Simulation summary

At the r²SCAN level, Zn₃AuMg₂ in Fmmm shows a nearest neighbours (Zn–Zn) of 2.49 Å, a nearest neighbours (Au–Zn) of 2.58 Å, a nearest neighbours (Mg–Zn) of 2.92 Å and a nearest neighbours (Mg–Au) of 2.94 Å.

At the r²SCAN level, SbP₂O₇ in Pna2₁ shows a nearest neighbours (P–O) of 1.47 Å and a nearest neighbours (Sb–O) of 1.94 Å.

According to r²SCAN, LiK₃As₂O₇ in C222₁ has a nearest neighbours (As–O) of 1.67 Å, a nearest neighbours (Li–O) of 1.98 Å and a nearest neighbours (K–O) of 2.66 Å.

According to r²SCAN, Al₆PdSc₂ in P3̄m1 has a nearest neighbours (Pd–Al) of 2.50 Å and a nearest neighbours (Sc–Al) of 3.01 Å.

At the r2SCAN+rVV10 level, ordered CdBr₁.₅Cl₀.₅ in Pm shows a nearest neighbours (Cd–Cl) of 2.67 Å and a nearest neighbours (Cd–Br) of 2.77 Å.

According to r2SCAN+rVV10, Ba3PrInS6 in R-3c has a nearest neighbours (In–S) of 2.65 Å, a nearest neighbours (Pr–S) of 2.86 Å and a nearest neighbours (Ba–S) of 3.17 Å.

At the r²SCAN level, Lu₂CaS₄ in Pnma shows a nearest neighbours (Lu–S) of 2.65 Å and a nearest neighbours (Ca–S) of 2.86 Å.

According to r2SCAN+rVV10, Cs3AcBi2Te6 in C2/m has a nearest neighbours (Bi–Te) of 3.17 Å, a nearest neighbours (Ac–Te) of 3.32 Å and a nearest neighbours (Cs–Te) of 3.74 Å.